Computed values

According to r²SCAN+rVV10, CdCl2-type cobalt chloride has a maximum local spin moment of 2.624 μB. As measured, it has an ordered moment of 3.1 μB (rhombohedral, for Co, neutron diffraction).
According to SevenNet-0 (machine-learned potential), a neutral H interstitial in HfSn3O8 [P2] (24-atom cell, from the pure elements) has a formation energy E_f of 0.56 eV.
According to r2SCAN, MnFeSi4 [P4/mmm] has a unit-cell edge length a of 2.714 angstrom and a lattice parameter c of 10.21 angstrom.
According to MS-PBEl, BaPbHgO2Br2 [Cm] (remark: doubtful) has a direction-averaged hole mass m_h (harmonic mean) of 2.046 m_0.
At the HSE06+D3 level, Hf3Zr2Se10 [C2/m] shows an avg. interlayer spacing of 6.323 angstrom.
According to r²SCAN+rVV10, the Cr(Mn) defect in MnPtPd2 [P4/mmm] (1 in 8) (remark: doubtful: it includes the strain energy of another functional's geometry) has a ΔE_sub of 0.97 eV.
According to RS-DDH, the V(Sb)⁰ defect in GaAlNSb [Cc] (40-atom cell) has a computed max. energy gap near E_F of 0.372 eV, a computed energy gap between occupied and unoccupied states of 0.372 eV, a net spin magnetic moment per cell of 1 μB and a maximum local spin moment of 0.089 μB.
According to PBEsol, the Sb(Cd) defect in cadmium silicon phosphide [I-42d] (1 in 8) (remark: doubtful) has a ΔE_sub of 2.39 eV.